Simulation summary

crystal & symmetry & system & functional & remark & result \\
\hline
A-lanthana & - & complex of a Ge-on-La substitution and a Ge-on-La substitution, charge -1, spin 1/2, about C1 symmetry, nucleus: La with 7 O at 2.33 to 2.88 Å, 3.81 Å from the atom with the most spin & PBEsol on HSE06 geometries & this charge is never the stable one & integrated spin magnetization in the atom's Voronoi volume 0.010 electrons \\
Si–O bond-breaking reaction between H2O and the organosilicate low-k model compound Si(CH₃)₃-OH in the aqueous phase & - & extra explicit H2O: 3, medium: pure water, mechanism: direct with no adduct & ωB97M-V/C-PCM//B3LYP-D4 & this method missed its lab check & maximum Gibbs energy rise from the reactants or any minimum to a later transition state at 25 °C 161.6 kJ mol⁻¹; lg(k/s⁻¹) per bond from Eyring theory in pure H2O at 25 °C -15.5 \\
TiN(111) with NH adsorbed at 100% of the lattice positions that the next N atoms would occupy & - & Si atom (in SiH3; bonded to 3 H, and to N of the surface) of the adsorbed product of the step N-H* + SiH3(NiPr2) → N-SiH3* + HNiPr2, surface coverage 1.08 nm⁻² & r2SCAN+rVV10 & an idealized termination; the product may have lower forms & length of the Si–H bond 1.50 angstrom; Si(adsorbate)-N(surface) bond distance 1.70 angstrom; height relative to the topmost heavy atom of the surface before adsorption 1.7 angstrom \\
reaction Al(C2H5)3* → Al(C2H5)2* + C2H5* on Al-terminated γ-TiAl(110) precovered with 7.3 Br per nm² & - & simulation cell of 1.37 nm² in the surface plane & harmonic transition-state theory on rev-vdW-DF2 & this method missed its lab check on clean surfaces' barriers; the surface itself rearranges; the layer has a lower arrangement that the search missed; the saddle has no imaginary mode on a rigid slab; may include a further rebuilding of the surface; the saddle is mainly another motion than the bond's breaking; may be too fast, as any rise to the separated fragments isn't counted & log10 of the forward rate coefficient in s⁻¹ at 200 °C 8.2; log10 of the forward rate coefficient in s⁻¹ at 300 °C 8.9; log10 of the forward rate coefficient in s⁻¹ at 400 °C 9.5 \\
Si–N bond cleavage by HF together with H₃O⁺ in the silicon nitride cluster model Si(NH₂)(OH)₂-N(SiH₃)₂ in aqueous solution & - & 3 additional explicit water molecules, 1 M preassociated etchant, associative pathway & ωB97M-V/C-PCM//B3LYP-D4 & this method missed its lab check & ΔG of the reactant complex vs. separated reactants (25 °C) -29.9 kJ mol⁻¹ \\
Mg:HfO₂, tetragonal P42/nmc, 3.12% cation-site substitution with 1.56% compensating and 1.56% additional uncompensated O-site vacancies & - & fully relaxed, single Hf₃₁MgO₆₂ SQS & LDA & the same calculation in r2SCAN+rVV10 missed its lab check; the tetragonal cell is distorted, and is tetragonal only on average & total energy difference with respect to the polar Pca2_1 polymorph 46.0 meV per formula unit \\
the reaction Co(acac)3* → Co(acac)2* + acac* on Si-terminated CoSi2(111) precovered with 16.1 Si per nm² & - & 1.49 nm² cell, acac: acetylacetonate & r2SCAN+rVV10//rev-vdW-DF2 & the same calculation in rev-vdW-DF2 missed its lab check on clean surfaces' barriers; the barrier may be far too high, as the path may not begin at the reactant's lowest pose; DFT didn't follow the whole path & barrier height from the adsorbed reactant to the transition state 2.22 eV; E_a,app (from the gas-phase reactant) -0.06 eV \\
MgO(100) slab, bare before O was replaced by 2 Cl at 2.8 per nm² & - & recoil ejection of Mg from the surface, one trajectory following a 11.14 eV push of Mg directly away from the surface along its normal, 1 Mg-O and 3 Mg-Cl bonds holding it, 0.40 Å beneath the uppermost atom, 1.41 nm² cell at 0 K & r2SCAN molecular dynamics & - & height gained by the magnesium atom after 50.97 fs 3.56 angstrom; height gained by the magnesium atom after 64.21 fs 4.08 angstrom; height gained by the magnesium atom after 77.35 fs 4.52 angstrom; height gained by the magnesium atom after 95.06 fs 5.04 angstrom \\
monoclinic gallium(III) oxide & - & P-on-O substitution, O sublattice position coordinated by 3 Ga atoms, mean separation 1.91 Å, total spin magnetization 0 μB (charge state +3), 1 μB (charge state +2), metastable state of the +3 defect & DD-r2SCAN & it has rearranged away from the named sites; a lower electronic state was found; one charge is never the lowest (negative U); other motions may carry the capture; one vibration describes it poorly; the host also self-traps holes; from an extrapolated curve; such barriers missed their lab check, and real ones can be far lower & Marcus barrier for hole capture in charge state +2 0.12 eV \\
am-HfO₂ with a surface F concentration of 6.7 at./nm² & - & F atom (bonded to Si, and to Hf of the surface; one of 3 alike) of intact adsorbed SiF4, surface coverage 0.84 nm⁻² & r2SCAN ΔSCF on r2SCAN+rVV10 geometries & its lab check passed, but had no case like this; one small patch, and a learned potential made the glass; the surface is metastable, as it has a lower form; a bond of the surface opens & F 1s binding energy (referenced to the vacuum level of the adsorbate-free surface, calibrated to one measured line) 691.86 eV \\
TiSi2 & Cmcm & W on Si's site, the lowest of the inequivalent sites, rich limits set by the pure elements or spontaneous vacancies, ignoring other compounds & PBEsol on r2SCAN geometries & not checked against measurements & dissolution energy of W from bulk W (Ti-rich) 0.99 eV; dissolution energy of W from bulk W (Si-rich) 1.99 eV \\
diamond cubic silicon & Fd3̄m, No. 227 & complex of substitutional Ga and substitutional Pt, lowest-energy configuration for each charge state & r²SCAN & the spin is unsure & (0/−) level relative to the valence band maximum 0.63 eV; pressure coefficient of the (0/-1) charge transition level with respect to the valence band edge -4 meV/GPa; pressure coefficient of the (0/-1) transition level relative to the conduction band, as depth below the CBM -13 meV/GPa \\
rhodium silicide & Pnma, No. 62 & Nb interstitial migration, short axis b, intermediate axis a, long axis c & optB86b-vdW on r2SCAN geometries & not checked against measurements & migration barrier E_m (∥ [010]) 1.22 eV; barrier to long-range 3D migration 1.76 eV; transition-state solution energy of Nb, highest saddle, vs. elemental bulk Nb 4.74 eV; ΔE (true interstitial − most stable form, on a host atom's site) 0.70 eV; direct interstitial hopping barrier (no intermediate substitutional configuration) 0.52 eV \\
La₂Hf₂O₇ with an amorphous structure & - & reaction La-O + H2O → La-OH + H-O of one molecule with one La-O bond, at one 2.5 Å bond picked for a low product, with the attacked La bonded to 7 O, and the leaving O to 2 Hf and 1 La at angles of 105° and 108° to the bond, before the molecule comes & r2SCAN+rVV10 & a learned potential made the glass & net atomic charge on the attacked La (Bader) 2.16 e; atoms-in-molecules (AIM) net charge of the leaving oxygen -1.32 e \\
a-SiO₂ surface, OH coverage 4.1 nm⁻² & - & etch step (*O)SiF3 + HF(g) → *OH + SiF4(g) (HF breaking the last Si-O back bond; once the site has reacted with 2 HF), starting geometry around one Si atom: Si-F bonds of 1.56, 1.57 and 1.57 Å, Si-O bond of 1.60 Å, in a cell of 1.45 nm² & RPBE//r2SCAN+rVV10 & not checked against measurements; one patch of a glass that a learned potential made; one site of one small amorphous model; the surface is metastable, as it has a lower form & adsorption energy of the reactant in the initial state, negative when bound -0.23 eV \\
cubic diamond (carbon) & - & substitutional Rh, charge 0, spin 1/2, about C3v symmetry, nucleus: C with 4 C at 1.49 to 1.56 Å and 1 Rh at 2.49 Å, 1.49 Å from the atom with the most spin, mean of 3 alike & PBEsol on HSE06 geometries & - & ¹³C isotropic hyperfine parameter a_iso -10.2 MHz; ¹³C anisotropic hyperfine parameter b (A∥ = a + 2b) 0.57 MHz; integrated spin magnetization in the atom's Voronoi volume 0.008 electrons \\